Calculated properties

Crystal	System	Method	Remark	Result
c-[C(C(C)(CH2))CHCHC(CH2)CHCH]* + O* → c-[C(C(C)(CH))CHCHC(CH2)CHCH]* + OH* on Ru(0001)	-	harmonic transition-state theory on optB88-vdW//rev-vdW-DF2	the same calculation in rev-vdW-DF2 missed its lab check on barriers	common logarithm of the rate constant of the forward reaction in s⁻¹ per site, at 200 °C and unit coverages -4.5; common logarithm of the rate constant of the forward reaction in s⁻¹ per site, at 300 °C and unit coverages -1.4; common logarithm of the rate constant of the forward reaction in s⁻¹ per site, at 400 °C and unit coverages 0.8; log₁₀(k_−1/s⁻¹), reverse step, per site with θ = 1 for each reacting adsorbate, T = 300 °C 6.3
bond scission in adsorbed HCO yielding CH* + O* on the Ni/Si termination of NiSi(010) (Miller indices for b < a < c)	-	harmonic transition-state theory on optB88-vdW//rev-vdW-DF2	the same calculation in rev-vdW-DF2 missed its lab check on barriers	decadic logarithm of the forward rate coefficient in s⁻¹ at 200 °C 3.4; decadic logarithm of the forward rate coefficient in s⁻¹ at 300 °C 5.2; decadic logarithm of the forward rate coefficient in s⁻¹ at 400 °C 6.4; log₁₀(k_−1/s⁻¹), reverse step, per site with θ = 1 for each reacting adsorbate, T = 300 °C -5.5
*CH3CHOH → *CH2CHOH + *H over Mo(110)	-	harmonic transition-state theory on r2SCAN+rVV10//rev-vdW-DF2	the same calculation in rev-vdW-DF2 missed its lab check on barriers	decadic logarithm of the forward rate coefficient in s⁻¹ at 200 °C 10.3; decadic logarithm of the forward rate coefficient in s⁻¹ at 300 °C 10.7; decadic logarithm of the forward rate coefficient in s⁻¹ at 400 °C 11.1; log₁₀(k_−1/s⁻¹), reverse step, per site with θ = 1 for each reacting adsorbate, T = 300 °C 4.4
HN(CH3)2* → N(CH3)2* + H* on the Si-terminated NiSi2(111) surface	-	harmonic transition-state theory on RPBE//rev-vdW-DF2	-	decadic logarithm of the forward rate coefficient in s⁻¹ at 200 °C 3.1; decadic logarithm of the forward rate coefficient in s⁻¹ at 300 °C 4.8; decadic logarithm of the forward rate coefficient in s⁻¹ at 400 °C 6.0; log₁₀(k_−1/s⁻¹), reverse step, per site with θ = 1 for each reacting adsorbate, T = 300 °C 1.8; log10 of the fraction of gas-phase collisions with the surface that lead to reaction at 300 °C -9.7
HI* → H* + I* step on Si-terminated RhSi(011), a MnP-type structure indexed with b < a < c	-	harmonic transition-state theory on optB88-vdW//rev-vdW-DF2	the same calculation in rev-vdW-DF2 missed its lab check on barriers; the saddle is mainly another motion than the bond's breaking	decadic logarithm of the forward rate coefficient in s⁻¹ at 200 °C 11.1; decadic logarithm of the forward rate coefficient in s⁻¹ at 300 °C 11.5; decadic logarithm of the forward rate coefficient in s⁻¹ at 400 °C 11.7; log₁₀(k_−1/s⁻¹), reverse step, per site with θ = 1 for each reacting adsorbate, T = 300 °C 1.2; log10 of the fraction of gas-phase collisions with the surface that lead to reaction at 300 °C -0.1
SiH3F* ⟶ SiH3* + F* at the Si-terminated (011) facet of PtSi (lattice constants b < a < c)	-	harmonic transition-state theory on optB88-vdW//rev-vdW-DF2	the same calculation in rev-vdW-DF2 missed its lab check on barriers	decadic logarithm of the forward rate coefficient in s⁻¹ at 200 °C 5.1; decadic logarithm of the forward rate coefficient in s⁻¹ at 300 °C 6.2; decadic logarithm of the forward rate coefficient in s⁻¹ at 400 °C 7.0; log₁₀(k_−1/s⁻¹), reverse step, per site with θ = 1 for each reacting adsorbate, T = 300 °C -4.3; log10 of the fraction of gas-phase collisions with the surface that lead to reaction at 300 °C -6.0
the reaction CH3NH* → CH3* + NH* on Si-terminated TaSi2(10-12)	-	harmonic transition-state theory on rev-vdW-DF2	this method missed its lab check on barriers; the surface itself rearranges	decadic logarithm of the forward rate coefficient in s⁻¹ at 200 °C -7.7; decadic logarithm of the forward rate coefficient in s⁻¹ at 300 °C -3.9; decadic logarithm of the forward rate coefficient in s⁻¹ at 400 °C -1.1; log₁₀(k_−1/s⁻¹), reverse step, per site with θ = 1 for each reacting adsorbate, T = 300 °C -11.0
CH2CHC* + O* → CHCHC* + OH* on Co(0001)	-	harmonic transition-state theory on rev-vdW-DF2	this method missed its lab check on barriers	common logarithm of the rate constant of the forward reaction in s⁻¹ per site, at 200 °C and unit coverages 1.6; common logarithm of the rate constant of the forward reaction in s⁻¹ per site, at 300 °C and unit coverages 3.6; common logarithm of the rate constant of the forward reaction in s⁻¹ per site, at 400 °C and unit coverages 5.0; log₁₀(k_−1/s⁻¹), reverse step, per site with θ = 1 for each reacting adsorbate, T = 300 °C 5.4
the reaction tmm* → CH2C(CH)CH2* + H* on Mo/N-terminated β-Mo2N(001)	tmm: trimethylenemethane	harmonic transition-state theory on RPBE//rev-vdW-DF2	the program warned about an electronic state	decadic logarithm of the forward rate coefficient in s⁻¹ at 200 °C 7.0; decadic logarithm of the forward rate coefficient in s⁻¹ at 300 °C 8.0; decadic logarithm of the forward rate coefficient in s⁻¹ at 400 °C 8.7; log₁₀(k_−1/s⁻¹), reverse step, per site with θ = 1 for each reacting adsorbate, T = 300 °C 7.2
N2H4* → 2 NH2* on Cu(111)	-	harmonic transition-state theory on RPBE//rev-vdW-DF2	-	decadic logarithm of the forward rate coefficient in s⁻¹ at 200 °C 3.9; decadic logarithm of the forward rate coefficient in s⁻¹ at 300 °C 5.5; decadic logarithm of the forward rate coefficient in s⁻¹ at 400 °C 6.6; log₁₀(k_−1/s⁻¹), reverse step, per site with θ = 1 for each reacting adsorbate, T = 300 °C 0.0; log10 of the fraction of gas-phase collisions with the surface that lead to reaction at 300 °C -9.0
dissociation of adsorbed Mo(CO)6 into adsorbed Mo(CO)5 and CO on the Si-terminated (112) surface of tetragonal MoSi2	-	harmonic transition-state theory on r2SCAN+rVV10//rev-vdW-DF2	the same calculation in rev-vdW-DF2 missed its lab check on barriers	decadic logarithm of the forward rate coefficient in s⁻¹ at 200 °C 4.2; decadic logarithm of the forward rate coefficient in s⁻¹ at 300 °C 5.6; decadic logarithm of the forward rate coefficient in s⁻¹ at 400 °C 6.6; log₁₀(k_−1/s⁻¹), reverse step, per site with θ = 1 for each reacting adsorbate, T = 300 °C 0.5; log10 of the fraction of gas-phase collisions with the surface that lead to reaction at 300 °C -7.5
the reaction Al(CH3)F* → Al(CH3)* + F* on Al/Ir-terminated IrAl(110)	-	harmonic transition-state theory on rev-vdW-DF2	this method missed its lab check on barriers	decadic logarithm of the forward rate coefficient in s⁻¹ at 200 °C 3.9; decadic logarithm of the forward rate coefficient in s⁻¹ at 300 °C 5.5; decadic logarithm of the forward rate coefficient in s⁻¹ at 400 °C 6.7; log₁₀(k_−1/s⁻¹), reverse step, per site with θ = 1 for each reacting adsorbate, T = 300 °C 11.8
surface reaction CH3N(C)CH3_ads → N(CH3)2_ads + C_ads at the Al/Ni-terminated (110) surface of NiAl	-	harmonic transition-state theory on RPBE//rev-vdW-DF2	-	decadic logarithm of the forward rate coefficient in s⁻¹ at 200 °C 0.7; decadic logarithm of the forward rate coefficient in s⁻¹ at 300 °C 2.6; decadic logarithm of the forward rate coefficient in s⁻¹ at 400 °C 4.0; log₁₀(k_−1/s⁻¹), reverse step, per site with θ = 1 for each reacting adsorbate, T = 300 °C 8.4
reaction Rh(acac)(cod)* → Rh(cod)* + acac* on Rh(211)	acac: acetylacetonate, cod: 1,5-cyclooctadiene	harmonic transition-state theory on r2SCAN+rVV10//rev-vdW-DF2	the same calculation in rev-vdW-DF2 missed its lab check on barriers; DFT didn't follow the whole path; the slab's lower magnetic state isn't used	decadic logarithm of the forward rate coefficient in s⁻¹ at 200 °C 9.8; decadic logarithm of the forward rate coefficient in s⁻¹ at 300 °C 10.4; decadic logarithm of the forward rate coefficient in s⁻¹ at 400 °C 10.9; log₁₀(k_−1/s⁻¹), reverse step, per site with θ = 1 for each reacting adsorbate, T = 300 °C -3.0; log10 of the fraction of gas-phase collisions with the surface that lead to reaction at 300 °C 0.0
the reaction SiBrCl* → SiBr* + Cl* on Si/Ti-terminated C54-TiSi2(131) (axes a < b < c)	-	harmonic transition-state theory on rev-vdW-DF2	this method missed its lab check on barriers	decadic logarithm of the forward rate coefficient in s⁻¹ at 200 °C 11.5; decadic logarithm of the forward rate coefficient in s⁻¹ at 300 °C 12.0; decadic logarithm of the forward rate coefficient in s⁻¹ at 400 °C 12.3
SiF2I* → SiF2* + I* on the Si-terminated CoSi2(111) surface	-	harmonic transition-state theory on rev-vdW-DF2	this method missed its lab check on barriers	decadic logarithm of the forward rate coefficient in s⁻¹ at 200 °C 11.9; decadic logarithm of the forward rate coefficient in s⁻¹ at 300 °C 12.0; decadic logarithm of the forward rate coefficient in s⁻¹ at 400 °C 12.0; log₁₀(k_−1/s⁻¹), reverse step, per site with θ = 1 for each reacting adsorbate, T = 300 °C 9.2